Task: estimate the RPBE//r2SCAN+rVV10 result for the reaction Sn(acac)2* + F* + Hacac(g) → Sn(acac)3* + HF(g) at a top Sn atom (originally bonded to 5 O and 1 F) on rutile-structured SnO2(110) after surface fluorination to 9.3 F/nm² (1.29 nm² cell) (remark: not checked against measurements; a state may be metastable; crowded by its periodic images; sensitive to the slab's thickness).
Answer: energy of reaction for ligand uptake 0.61 eV

Q: What does scalar-relativistic r2SCAN give for an isolated system of one neutral sulfur atom and one neutral thallium atom (lowest electronic state found, positive if the Tl end is positive)?
A: The dipole moment at a separation of 0.7 Å is -1.29 D, the dipole moment at a separation of 0.8 Å is 0.67 D, the dipole moment at a separation of 0.9 Å is 0.92 D, the dipole moment at a separation of 1 Å is 0.74 D, the dipole moment at a separation of 1.1 Å is 0.54 D and the dipole moment at a separation of 1.2 Å is 0.43 D.

Q: What does r2SCAN+rVV10 give for SiCl4 adsorbed on fluorinated bixbyite In2O3(111), with 10.1 F per nm² (coverage 0.56 per nm², intact) (remark: not checked against measurements; one of several forms of this termination; at best metastable, as a reacted form is lower in r2SCAN+rVV10; a bond of the surface opens)?
A: The E_slab+ads − E_slab − E_ads,free is -0.72 eV.

Task: estimate the HSE06 ΔSCF on r2SCAN+rVV10 geometries result for a surface Si atom (bonded to 3 N, and to N of the adsorbate; 1.3 Å below the adsorbate-free surface's top heavy atom) beside intact adsorbed Ti(NMe2)4 on a-Si3N4 with 4.3 NH2/nm² and 4.3 NH/nm² (coverage 0.86 per nm²) (remark: its lab check passed, but had no case like this; one small patch, and a learned potential made the glass; the surface is metastable, as it has a lower form; partly dissociated, with a bond stretched by over 18%; a bond of the surface opens).
Answer: Si 2p3/2 BE (vs. E_vac of the adsorbate-free surface, one-point calibration to experiment) 106.06 eV and EB(Si 2p3/2) − EB(substrate Si 2p3/2) 0.79 eV

Q: What does HSE06 on r2SCAN geometries give for a Ga atom (bonded to 5 O; 3.41 Å from the defect) at interstitial H (charge -1; as H on metal; nearest metals Zn at 1.8 Å, In at 1.9 Å, Zn at 2.4 Å, In at 3.3 Å and Zn at 3.4 Å) in amorphous 2:1:2 indium-gallium-zinc oxide (remark: such values missed their lab check; a learned potential made the glass; usually not the lowest form at this charge)?
A: The nuclear quadrupole coupling constant C_Q of ⁷¹Ga is 15.7 MHz.

Q: What does HSE06 ΔSCF on r2SCAN+rVV10 geometries give for a Ge atom (in GeH2; bonded to 2 H, and to O and Si of the surface) of reacted GeH2 (turned into GeH3O (with OH from the slab, on Si)) on α-cristobalite SiO2(101) surface with 4.9 single silanol groups per nm² (coverage 0.61 per nm²) (remark: its lab check passed, but had no case like this; a 3p hole stands in for the 3d one; other products may be lower)?
A: The Ge 3d5/2 BE (vs. E_vac of the adsorbate-free surface, one-point calibration to experiment) is 36.47 eV.

Q: What does DFT-PBEsol give for the band of the bend of SiH bonded to three Si (6 modes per cell) at the reacting site after the step AsH3(g) → AsH2* + H* (at two bonded surface atoms (bare Si and bare Si)) on Si(110) covered with hydrogen except at the reacting site (1.3 nm² cell) (remark: not checked against measurements; the product may have lower forms)?
A: The IR band intensity per simulation cell (electric field along the surface normal) is 3.8 km/mol.

Q: What does r2SCAN+rVV10//rev-vdW-DF2 give for Ga(C5H11N)Cl3 (solid, SMILES for C5H11N: C1CCNCC1) (molecular crystal, space group P-1, 2 formula units per primitive cell) (remark: the same calculation in rev-vdW-DF2 missed its lab check on differences between like compounds)?
A: The sublimation energy excluding zero-point and thermal contributions is 116.6 kJ/mol and the latent heat of sublimation at 298 K is 112.3 kJ/mol.